First-principles data

Cs2Sr2PAs in P4mm, neutral Sr vacancy, 24-atom cell, from the pure elements by vdW-DF2 => formation enthalpy 3.37 eV
Fe3Ni20B6 in Fm-3m, neutral B-on-Ni antisite defect (B_Ni) (12-fold site), 29-atom host supercell, chemical potentials taken from the elemental phases by r2SCAN (remark: doubtful: it includes the strain energy of another functional's geometry) => formation enthalpy 1.33 eV
HfPdGe in P63mc, neutral Hf monovacancy (V_Hf), 36-atom host supercell, chemical potentials taken from the elemental phases by r2SCAN => formation enthalpy 3.09 eV
Cd2HgZn5S8 in P1, neutral Zn monovacancy (V_Zn) (site 4 of 5), 32-atom host supercell, chemical potentials taken from the elemental phases by PET-MAD-S 1.6 (machine-learned potential) => formation enthalpy 4.40 eV
BaZn2Ga6 in P4/mmm, neutral H interstitial, 36-atom cell, from the pure elements by PBEsol => formation enthalpy 0.45 eV
InGa3As3Sb in Pm, neutral Sb-on-As antisite defect (Sb_As) (next to 3 Ga and 1 In), 32-atom host supercell, chemical potentials taken from the elemental phases by MS1 (remark: doubtful: it includes the strain energy of another functional's geometry) => formation enthalpy 0.39 eV
Sc3C2 in P-3m1, neutral C monovacancy (V_C), 35-atom supercell, C-rich conditions by PET-OMat-S (machine-learned potential) => formation enthalpy 0.54 eV
Ti2Ru3Ga in P4/mmm, neutral Ru monovacancy (V_Ru) (next to 8 Ti), 24-atom host supercell, chemical potentials taken from the elemental phases by MACE-MPA-0 (machine-learned potential) => formation enthalpy 2.89 eV
MgCd2ZnO4 in P2/m, neutral O vacancy (next to 3 Cd, 1 Mg and 2 Zn), 32-atom cell, from the pure elements by N12 (remark: doubtful: it includes the strain energy of another functional's geometry) => formation enthalpy 2.97 eV
In2Ga6N7Sb in Pm, neutral Li in an interstitial position (Li_i), 32-atom host supercell, chemical potentials taken from the elemental phases by HSE06 (remark: doubtful: it includes the strain energy of another functional's geometry) => formation enthalpy -0.33 eV
TaNi6Cu5 in P2/m, neutral Cu monovacancy (V_Cu) (next to 3 Cu, 8 Ni and 1 Ta), 24-atom host supercell, chemical potentials taken from the elemental phases by PBEsol => formation enthalpy 1.85 eV
In3GaAs4 in P3m1, neutral In-on-As antisite defect (In_As) (site 1 of 4), 32-atom host supercell, chemical potentials taken from the elemental phases by PBEsol+D3 (remark: doubtful: it includes the strain energy of another functional's geometry) => formation enthalpy 1.72 eV
Zr2Ge3SiN8 in Imm2, neutral Ge monovacancy (V_Ge) (4-fold site), 28-atom host supercell, chemical potentials taken from the elemental phases by MACE-MPA-0 (machine-learned potential) (remark: doubtful: the cell, or its vacuum, may be too small for this result) => formation enthalpy 3.83 eV
Mg3Zn8Ga in Cm, neutral Zn monovacancy (V_Zn) (site 2 of 4), 36-atom host supercell, chemical potentials taken from the elemental phases by HSE06 (remark: doubtful: it includes the strain energy of another functional's geometry) => formation enthalpy 0.17 eV
In3AlAs4 in P-4m2, neutral As vacancy (next to 2 Al and 2 In), 32-atom cell, from the pure elements by r2SCAN => formation enthalpy 3.52 eV
Ti2ZnSb3 in P-4m2, neutral Ti monovacancy (V_Ti), 24-atom host supercell, chemical potentials taken from the elemental phases by PBEsol => formation enthalpy 2.31 eV
Pd8Ga2Ge in Immm, neutral O in an interstitial position (O_i), 33-atom host supercell, chemical potentials taken from the elemental phases by PBEsol => formation enthalpy -0.32 eV
Fe6CoPtNi4 in Cm, neutral Pt-on-Ni antisite defect (Pt_Ni) (site 1 of 4), 36-atom host supercell, chemical potentials taken from the elemental phases by MACE-MPA-0 (machine-learned potential) => formation enthalpy -0.34 eV
YNiSn in P31m, neutral Sn-on-Ni antisite defect (Sn_Ni) (next to 6 Sn and 3 Y), 27-atom host supercell, chemical potentials taken from the elemental phases by PBEsol => formation enthalpy 2.23 eV
Si4GeSn3 in Amm2, neutral Si monovacancy (V_Si) (site 1 of 3), 32-atom host supercell, chemical potentials taken from the elemental phases by mBEEF (remark: doubtful: it includes the strain energy of another functional's geometry) => formation enthalpy 1.74 eV
HfTi3Mo4C8 in P2/m, neutral C monovacancy (V_C) (site 3 of 3), 32-atom host supercell, chemical potentials taken from the elemental phases by r2SCAN => formation enthalpy -0.11 eV
KLuO2 in P63/mmc, neutral Lu monovacancy (V_Lu), 32-atom host supercell, chemical potentials taken from the elemental phases by r2SCAN => formation enthalpy 13.17 eV
SrPd2Bi in R-3m, neutral Sr monovacancy (V_Sr), 32-atom host supercell, chemical potentials taken from the elemental phases by r2SCAN+SOC (remark: doubtful: it includes the strain energy of another functional's geometry) => formation enthalpy 3.32 eV
Pt2Pd in I4/mmm, neutral Pd monovacancy (V_Pd), 27-atom supercell, Pd-rich conditions by PET-OMat-S (machine-learned potential) => formation enthalpy 1.06 eV